Computed values

crystal; symmetry; functional; result
C32H28Cl2CuN4; No. 2; r2SCAN+rVV10; magnetic moment per atom 0.01 μ_B/atom
BaSn2; I41/amd; DFT-r2SCAN; "optical absorption per unit volume of a small spherical particle in water between 400 and 700 nm 18 μm²/μm³; optical absorption per unit volume of a small spherical particle in water between 700 and 1350 nm 8.5 μm²/μm³"